DFT results

tetragonal CrTa₄W₃ (P4/mmm) / r2SCAN / elastic constant (C11): 361 GPa / elastic constant (C12): 170 GPa / elastic constant (C13): 168 GPa / elastic constant (C33): 366 GPa / elastic constant (C44): 67.3 GPa / elastic constant (C66): 68.6 GPa
Cu2MnO5 (P-1) / r2SCAN+U / elastic constant (C45): -6.1 GPa / elastic constant (C46): 5.1 GPa / elastic constant (C56): 6.2 GPa
monoclinic Bi₃O₅ (C2/m) / r2SCAN / elastic constant (C46): -19.9 GPa
monoclinic Ti₇Zn₃ (C2/m) / r2SCAN / elastic constant (C46): -1.9 GPa
tetragonal IrRu₄Sc₅ (P4/mmm) / r2SCAN / elastic constant (C11): 275 GPa / elastic constant (C12): 97.3 GPa / elastic constant (C13): 99.1 GPa / elastic constant (C33): 276 GPa / elastic constant (C44): 51.2 GPa / elastic constant (C66): 55.3 GPa
monoclinic NbSb₄V (Cm) / r2SCAN / elastic constant (C46): 7.5 GPa
tetragonal Rh₄TaZn₃ (P4/mmm) / r2SCAN / elastic constant (C11): 350 GPa / elastic constant (C12): 118 GPa / elastic constant (C13): 175 GPa / elastic constant (C33): 296 GPa / elastic constant (C44): 110 GPa / elastic constant (C66): 73.5 GPa
triclinic C₁₂H₈CdN₂O₅ (P1̄) / r2SCAN+rVV10 / elastic constant (C11): 41.3 GPa / elastic constant (C12): 13.6 GPa / elastic constant (C13): 9.6 GPa / elastic constant (C22): 97.8 GPa / elastic constant (C23): 26.4 GPa / elastic constant (C33): 108 GPa
LaNiSi2 (R-3m) / r2SCAN / elastic constant (C11): 228 GPa / elastic constant (C12): 84.1 GPa / elastic constant (C13): 63.7 GPa / elastic constant (C33): 179 GPa / elastic constant (C44): 81.5 GPa / elastic constant (C14): 39.7 GPa
triclinic Cd₂FeGeO₄ (P1) / r2SCAN+U / elastic constant (C44): 35.5 GPa / elastic constant (C55): 27.7 GPa / elastic constant (C66): 39.7 GPa / elastic constant (C14): 12.7 GPa / elastic constant (C15): 10.8 GPa / elastic constant (C16): 13.5 GPa
tetragonal Ta₅Ti₂ (I4/mmm) / r2SCAN / elastic constant (C11): 221 GPa / elastic constant (C12): 132 GPa / elastic constant (C13): 135 GPa / elastic constant (C33): 211 GPa / elastic constant (C44): 54.3 GPa / elastic constant (C66): 62.2 GPa
orthorhombic AuSr₂Te (Cmcm) / r2SCAN+rVV10 / elastic constant (C11): 63.2 GPa / elastic constant (C12): 15.3 GPa / elastic constant (C13): 34.8 GPa / elastic constant (C22): 62.5 GPa / elastic constant (C23): 18.7 GPa / elastic constant (C33): 64.5 GPa
rhombohedral cadmium oxide (CdO) (R3m) / r2SCAN / elastic constant (C11): 138 GPa / elastic constant (C12): 106 GPa / elastic constant (C13): 91.5 GPa / elastic constant (C33): 120 GPa / elastic constant (C44): 16.6 GPa / elastic constant (C14): 4.3 GPa
PbO (Pnma) / r2SCAN+rVV10 / elastic constant (C44): 1.8 GPa / elastic constant (C55): 8.3 GPa / elastic constant (C66): 8.7 GPa
Lu2ZnO4 (C2/m) / r2SCAN / elastic constant (C44): 41.6 GPa / elastic constant (C55): 74.0 GPa / elastic constant (C66): 88.2 GPa / elastic constant (C15): -44.1 GPa / elastic constant (C25): -32.4 GPa / elastic constant (C35): -12.0 GPa
orthorhombic Co₃Fe₅ (Pmmm) / r2SCAN / elastic constant (C44): 82.1 GPa / elastic constant (C55): 146 GPa / elastic constant (C66): 151 GPa
monoclinic Al₃Sr₂Zn (Cm) / r2SCAN / elastic constant (C44): 41.6 GPa / elastic constant (C55): 26.1 GPa / elastic constant (C66): 41.8 GPa / elastic constant (C15): -5.4 GPa / elastic constant (C25): 4.8 GPa / elastic constant (C35): -8.4 GPa
LiNd2IrO6 (P21/c) / r2SCAN / elastic constant (C44): 85.8 GPa / elastic constant (C55): 59.1 GPa / elastic constant (C66): 65.4 GPa / elastic constant (C15): 12.7 GPa / elastic constant (C25): -4.6 GPa / elastic constant (C35): -4.3 GPa
monoclinic Ba₂FeHO₉V₂ (P2₁/m) / r2SCAN+U / elastic constant (C11): 129 GPa / elastic constant (C12): 59.4 GPa / elastic constant (C13): 44.1 GPa / elastic constant (C22): 122 GPa / elastic constant (C23): 59.5 GPa / elastic constant (C33): 168 GPa
monoclinic Ag₂Ca₆Sr (C2/m) / r2SCAN / elastic constant (C46): 1.5 GPa
monoclinic C₃NO₂Zr₆ (C2/m) / r2SCAN / elastic constant (C44): 150 GPa / elastic constant (C55): 150 GPa / elastic constant (C66): 145 GPa / elastic constant (C15): -20.4 GPa / elastic constant (C25): 22.3 GPa / elastic constant (C35): -1.3 GPa
Ca2RhZn3 (P63/mmc) / r2SCAN / elastic constant (C11): 96.3 GPa / elastic constant (C12): 43.9 GPa / elastic constant (C13): 55.6 GPa / elastic constant (C33): 133 GPa / elastic constant (C44): 38.1 GPa
triclinic C₁₄H₁₈N₂O (P1̄) / r2SCAN+rVV10 / elastic constant (C11): 17.2 GPa / elastic constant (C12): 9.9 GPa / elastic constant (C13): 8.1 GPa / elastic constant (C22): 20.5 GPa / elastic constant (C23): 7.0 GPa / elastic constant (C33): 24.1 GPa
tetragonal Al₆TiW (P4/mmm) / r2SCAN / elastic constant (C11): 240 GPa / elastic constant (C12): 117 GPa / elastic constant (C13): 58.1 GPa / elastic constant (C33): 289 GPa / elastic constant (C44): 113 GPa / elastic constant (C66): 148 GPa